Simulation summary

## ZnGa2O4 spinel, point defect Rh_Zn, 1-in-4 replacement
r2SCAN+rVV10 results
substitution energy: 4.20 eV

## Co2Al5 (space group P63/mmc), Mo substituting for Al (next to 6 Al and 6 Co), 1 in 20
HSE results
substitution energy: 2.00 eV

## Mg5 Sr1 Y4 (space group P4/mmm), point defect Hf_Y (next to 8 Mg and 6 Y), 1-in-16 replacement
GGA-PBEsol results
substitution energy: 0.97 eV

## Cu2 Ge1 Hg1 Se2 Te2 (space group C2), point defect Cd_Hg, 1-in-4 replacement
GGA-PBEsol results
substitution energy: -0.52 eV

## Ca2 N1 Ni1 Pt1 (space group P4/mmm), point defect Pb_Pt, 1-in-6 replacement
rev-vdW-DF2 results
remark: doubtful: it includes the strain energy of another functional's geometry
substitution energy: 1.29 eV

## Hg1 Mg2 Te4 Zn1 (space group P-4m2), point defect Cd_Zn, 1-in-4 replacement
GGA-PBEsol results
substitution energy: -0.08 eV

## W2GeSi3 (space group P21/m), Sb substituting for Ge, 1 in 4
PET-OMat-S (machine-learned potential) results
substitution energy: 1.61 eV

## ordered Bi2S0.5Te2.5 (space group P1), point defect Sn_Bi (site 4 of 4), 1-in-12 replacement
r2SCAN-L results
remark: doubtful: it includes the strain energy of another functional's geometry
substitution energy: 0.28 eV

## Li3TaO4 (space group P2/c), N substituting for O (5-fold site), 1 in 16
HSE results
remark: doubtful: it includes the strain energy of another functional's geometry
substitution energy: 5.57 eV

## ordered Hg0.5Zn0.5Te (space group P3m1), point defect Sb_Te (next to 4 Hg), 1-in-16 replacement
DFT-LDA results
substitution energy: 0.73 eV

## As3 Ga1 In3 Sb1 (space group Pm), point defect Hf_In (next to 2 As and 2 Sb), 1-in-12 replacement
r²SCAN results
remark: doubtful
substitution energy: 0.44 eV

## Ag2SnSe2Te (space group Cm), Bi substituting for Te, 1 in 6
SevenNet-l3i5 (machine-learned potential) results
substitution energy: 0.45 eV